Simulation summary

According to DFT-r2SCAN, Nb on Si's site in IrSi [Pnma] has a Bader charge of Nb of 1.62 e, a magnetic moment of Nb of 0 μB, a relaxation volume of 7.8 Å³, a shortest Nb-Ir distance of 2.49 Å and a shortest Nb-Si distance of 2.85 Å.
At the PW6B95-D3(BJ)//ωB97X-D3(BJ) level, O + Ga(C2H5)3 → OH + Ga(CH3CH)(C2H5)2 (abstraction, gas phase) shows a reaction enthalpy at 298 K of -39.2 kJ/mol.
According to r2SCAN-D4//ωB97X-D3(BJ), gaseous CrO2(NMe2)2 (name: bis(dimethylamido)dioxochromium) (remark: not checked against measurements; the double hybrid and the other functionals disagree) has a vertical ionization energy of 7.70 eV, an adiabatic ionization energy of 7.39 eV, a vertical electron affinity of 0.61 eV, an adiabatic electron affinity of 1.59 eV and an anion vertical detachment energy of 2.04 eV.
According to optB86b-vdW, 6-layer AbACaCAbABcBAbABcB WS2 (sites labeled bottom to top, uppercase for anions and lowercase for cations) (remark: not checked against measurements) has a valence band maximum relative to the vacuum above of -5.352 eV and a conduction band minimum relative to the vacuum above of -4.281 eV.
At the HSE06 on r2SCAN geometries level, an O atom (bonded to 3 Ga; 2.53 Å from the defect) at interstitial H (charge -1; as a hydroxyl; nearest metals Ga at 2.4 Å, Ga at 2.4 Å, Ga at 2.7 Å, Zn at 2.8 Å and Ga at 3.1 Å) in gallium zinc oxide (amorphous, 2 Ga per 1 Zn) (remark: such values missed their lab check; a learned potential made the glass; metals trap two of the electrons; includes a lasting rearrangement of the glass) shows a quadrupole coupling C_Q of ¹⁷O of 5.97 MHz.
At the DD-r2SCAN + one-dimensional multiphonon theory with HSE06 coupling level, O-site N complexed with Hf-site Ta in monoclinic HfO2 (4-fold Hf-coordinated O site, mean distance 2.20 Å, total magnetic moment 1 μB for q = -1 and 2 μB for q = -2) (remark: the pair isn't bound at some charges; such values missed their lab check badly, and real capture can be far faster) shows a direct multiphonon capture cross-section at 300 K (electron capture at charge -1) of 1.3e-17 cm².
According to HSE06 on r2SCAN geometries, an O atom (bonded to 2 Ga and 1 Zn; 3.20 Å from the defect) at an O vacancy (charge +2; the missing O was bonded to 1 In and 2 Zn; nearest metals Zn at 2.0 Å, In at 2.2 Å, Zn at 2.4 Å, Ga at 2.7 Å and Ga at 2.7 Å) in amorphous InGaZnO4 (remark: such values missed their lab check; a learned potential made the glass) has a quadrupole coupling C_Q of ¹⁷O of 5.92 MHz.
At the HSE06 (partly with r2SCAN force constants) + T-matrix level, S on C's site in C [Fd-3m] (charge +2) (remark: not checked against measurements; from a small supercell, whose images affect the defect strongly) shows a lowest resonant phonon-scattering frequency (sharp or broad, from the scattering phase shifts) of 15 THz.
According to PBEsol ΔSCF on r2SCAN+rVV10 geometries, a C atom (in a molecule with no bond to the surface; bonded to 3 H and C) of intact adsorbed (1,5-cyclooctadiene)(ethylcyclopentadienyl)iridium on OH-terminated α-cristobalite SiO2(101) bearing 4.9 single Si–OH groups per square nanometer (areal coverage of 0.61 per square nanometer) (remark: not checked against measurements) has a core-level C 1s binding-energy shift (relative to C bonded to 3 H and C in gaseous Ir(EtCp)(cod)) of 0.08 eV.
At the rev-vdW-DF2//r2SCAN+rVV10 level, the reaction Al-N-H* + TaCl5 → Al-N-TaCl4* + HCl (next cycle's ligand exchange; following N-H* + AlMe3 → N-AlMe2* + CH4 and then N-AlMe2* + NH3 → N-AlMe(NH2)* + CH4 and then N-AlMe(NH2)* + NH3 → N-Al(NH2)2* + CH4; the grafted Al is bonded to one N and two NH2 of the surface) on β-Si3N4(0001) surface with 6.0 NH2/nm² and 6.0 NH/nm² (computational cell spanning 1.50 nm^2) (remark: r2SCAN+rVV10 missed its lab check on barriers; a higher saddle may lie on the way) shows a transition-state energy (relative to the separated reactants) of -1.37 eV and a reverse barrier (from an intermediate) of 0.23 eV.
According to RPBE on r2SCAN geometries, Li dissolved in RuSi [#221] (rich limits from the elemental reference phases or the onset of spontaneous vacancy formation, neglecting secondary compound phases) (remark: the same calculation in r2SCAN missed its lab check; this route is in doubt) has an equilibrium activation energy of diffusion by Ru vacancies, from its most stable site (Ru-rich) of 6.50 eV and an equilibrium activation energy of diffusion by Ru vacancies, from its most stable site (Si-rich) of 5.09 eV.
According to r2SCAN molecular dynamics, the recoil ejection of WCl from the surface of initially bare W(110), then modified (added Cl: 10.6 per nm²) (kick along the outward normal to the group WCl as a whole, which has 10 W-W bonds to the surface and whose W lies 2.38 Å below the highest atom, 0.85 nm² cell at 0 K) (remark: this method missed its lab check on differences between elements' cohesive energies; it passes close to another atom; the threshold for a recoil of one of its atoms alone could be quite different) has a threshold recoil energy of 10.6 eV and a ratio of the threshold recoil energy to the frozen-atom removal energy of 1.26.
At the BEEF-vdW on rev-vdW-DF2 geometries level, an ordered monolayer of the thiol C6H5F9S (R-SH → RS* + H*, R = 1H,1H,2H,2H-perfluorohexyl, H* on a surface anion) on uncoated GaN(10-10) substrate (3.04 molecules/nm², 1 per cell) (remark: not checked against measurements) shows a reaction energy per molecule (from the uncoated surface and the gas, negative if favourable) of -3.05 eV.
According to LAK on r2SCAN geometries, AlN (P63mc) with Ge on 2.78% of the Al sites (1.3×10²¹ cm⁻³) (periodic array of neutral dopants, at the undoped r2SCAN lattice, no spin-orbit coupling) (remark: not checked against measurements) has a magnetic moment per dopant of 1 μB, a magnetic moment on Ge of 0.29 μB and a magnetic moment on Ge's neighbors of 0.45 μB.
According to rev-vdW-DF2, the transition state for diffusion of N into the stepped Ru(10-15) surface (the most weakly bound atom of an adsorbed layer of 9.9 N atoms/nm² (10 per cell), with the others left on the surface, between its most stable site on the surface and that up to 2.15 Å deep) (remark: the saddle leads to a state with another adatom moved) has a height of N above the clean surface's top atoms of -0.73 Å, a distance from N to the nearest Ru of 1.86 Å, a distance from N to the nearest other N of the layer of 2.73 Å and a Bader charge of N of -0.88 e.
According to ωB97M-V/SMD//B3LYP-D4 with no outer waters, the aqueous conversion of [Ca(C2H4O7P2)(H2O)5]²⁻ (pentagonal bipyramidal, singlet, ligand bound by 2 phosphoryl O, protonated at alcohol O) to [Ca(C2H4O7P2)(H2O)4]²⁻ (pentagonal bipyramidal, singlet, ligand bound by 3 phosphoryl O, protonated at alcohol O) (balanced by liquid water; ligand, in any protonation state: 1-hydroxyethane-1,1-diphosphonate) (remark: not checked against measurements) has a standard Gibbs energy change at 25 °C of -6.1 kJ/mol.
According to transition-state theory with Eckart tunneling on PBE0-D3(BJ)//ωB97X-D3(BJ), the protolysis reaction WBr5(g) + HN(CH3)2(g) → W(N(CH3)2)Br4(g) + HBr(g) (remark: the same calculation in ωB97M-V missed its lab check on rates; strong spin-orbit coupling is left out) has a log10 of the rate constant in cm³ molecule⁻¹ s⁻¹ (100 °C, high-pressure limit) of -18.0, a log10 of the rate constant in cm³ molecule⁻¹ s⁻¹ (200 °C, high-pressure limit) of -17.4, a log10 of the rate constant in cm³ molecule⁻¹ s⁻¹ (300 °C, high-pressure limit) of -16.9 and a log10 of the rate constant in cm³ molecule⁻¹ s⁻¹ (400 °C, high-pressure limit) of -16.6.
According to DFT-r2SCAN, CuPd [#221] (tensile axis ∥ [111], all other σij = 0) (remark: past the first instability in r2SCAN) has a distance between the Cu-Pd neighbours that the load stretches most (at 25% tensile strain) of 3.226 Å.
At the harmonic transition-state theory on RPBE//rev-vdW-DF2 level, the SiHCl2–H bond-breaking step SiH2Cl2* → SiHCl2* + H* on Si-terminated CoSi2(111) with 3.6 CO nm⁻² preadsorbed (periodic surface cell of 1.12 square nanometres) shows a log10 of the backward rate constant in s⁻¹ (300 °C, per site at unit coverages) of 3.8 and a log10 of the reaction probability per collision from the gas (300 °C, if the layer doesn't block it) of -14.2.
At the PBEsol (partly with r2SCAN force constants) + T-matrix and Boltzmann transport level, an interstitial Si atom in c-BN (q = +2, defect density 1×10²⁰ cm⁻³, RTA at 300 K, without phonon-carrier scattering) (remark: the same calculation in r2SCAN missed its lab check on dopants that give free carriers; the defect's scattering is probably a little low; from a small supercell, whose images affect the defect strongly) shows a phonon frequency (below which 50% of the heat is carried) of 9.6 THz and a phonon mean free path (below which 50% of the heat is carried) of 69 nm.
According to r2SCAN molecular dynamics, the recoil ejection of Cl from the surface of initially bare α-Al2O3(0001), then modified (added HCl: 0.7 per nm²) (PKA: outermost Cl with 1 Cl–Al bond to the surface, E_PKA = 6.718 eV, direction: outward normal, cell: 1.37 nm², temperature: 0 K, one trajectory) has a gain in potential energy (at 8.79 fs) of 0.96 eV, a gain in potential energy (at 19.29 fs) of 2.27 eV, a gain in potential energy (at 29.79 fs) of 3.23 eV, a gain in potential energy (at 41.79 fs) of 3.95 eV and a gain in potential energy (at 55.29 fs) of 4.42 eV.
At the r2SCAN+rVV10 level, vacancy-compensated Li-doped Pca2₁ HfO2, Li on 6.25% of cation sites and vacancies on 4.69% of O sites (fully relaxed, one Hf30Li2O61 SQS, uniform shift-across (SA) switching path through Pbcm, O passing through the cation planes) (remark: not checked against measurements) shows a switching barrier of 175.9 meV per formula unit, an energy of the reversed state relative to the start, with the dopants left in place of 24.5 meV per formula unit and a spontaneous polarization (half the charge switched along c) of 69.7 μC/cm².
According to r2SCAN ΔSCF on r2SCAN+rVV10 geometries, an O atom (in C2H6GaO; bonded to H and Ga; accepting an H bond from O, donating an H bond to O) of the adsorbed product of the step O-GaEt2* + H2O → O-GaEt(OH)* + C2H6 (earlier: GaEt3 binds at O-H and loses Et as C2H6) on SnO2(110) (rutile), hydroxylated, with 4.7 terminal OH/nm² and 4.7 bridging OH/nm² (areal coverage of 0.78 per square nanometer) (remark: not checked against measurements; the product may have lower forms) has a core-level O 1s binding-energy shift (relative to O bonded to 2 H in gaseous H2O) of -3.40 eV, an initial-state part of the O 1s shift (relative to O bonded to 2 H in gaseous H2O) of -0.22 eV and a final-state (screening) part of the O 1s shift (relative to O bonded to 2 H in gaseous H2O) of -3.18 eV.
At the transition-state theory with Eckart tunneling on ωB97M-V//ωB97X-D3(BJ) level, the protolytic elimination of C2H6 from Ga(C2H5)2Cl + HCl to form Ga(C2H5)Cl2 in the gas phase (remark: this method missed its lab check on rates) shows a log10 of the rate constant in cm³ molecule⁻¹ s⁻¹ (100 °C, high-pressure limit) of -18.4, a log10 of the rate constant in cm³ molecule⁻¹ s⁻¹ (200 °C, high-pressure limit) of -17.4, a log10 of the rate constant in cm³ molecule⁻¹ s⁻¹ (300 °C, high-pressure limit) of -16.6 and a log10 of the rate constant in cm³ molecule⁻¹ s⁻¹ (400 °C, high-pressure limit) of -16.1.